{"formula": "La2Au3GaGe4", "sg": "P-4m2", "xc": "DFT-r2SCAN", "DOS at E_F [per eV per atom]": 0.23}
{"formula": "Sc6AsTe3Se2", "sg": "C2/m, monoclinic", "xc": "DFT-r2SCAN", "DOS at E_F [per eV per atom]": 0.49}
{"formula": "Ga3Ni2Sr3", "sg": "Cmcm, orthorhombic", "xc": "DFT-r2SCAN", "DOS at E_F [per eV per atom]": 0.51}
{"formula": "Sn2Cu6Ca", "sg": "P4/mmm, tetragonal", "xc": "DFT-r2SCAN", "DOS at E_F [per eV per atom]": 0.33}
{"formula": "ZnIrNi", "sg": "I4mm, tetragonal", "xc": "DFT-r2SCAN", "DOS at E_F [per eV per atom]": 0.69}
{"formula": "Al8Ga2V", "sg": "C2/m, monoclinic", "xc": "DFT-r2SCAN", "DOS at E_F [per eV per atom]": 0.36}
{"formula": "ScNiCu4", "sg": "F-43m", "xc": "DFT-r2SCAN", "DOS at E_F [per eV per atom]": 0.77}
{"formula": "ordered Ta0.5Nb0.5Au2", "sg": "Cmmm, orthorhombic", "xc": "DFT-r2SCAN", "DOS at E_F [per eV per atom]": 0.58}
{"formula": "AuPtY2", "sg": "P2_1/m, monoclinic", "xc": "DFT-r2SCAN", "DOS at E_F [per eV per atom]": 0.57}
{"formula": "VTa2Si6", "sg": "C222, orthorhombic", "xc": "DFT-r2SCAN", "DOS at E_F [per eV per atom]": 0.39}
{"formula": "La4SiAs2S", "sg": "P2/m, monoclinic", "xc": "r2SCAN+rVV10", "DOS at E_F [per eV per atom]": 0.13}
{"formula": "Zn2Au5Pd", "sg": "Pbam, orthorhombic", "xc": "DFT-r2SCAN", "DOS at E_F [per eV per atom]": 0.35}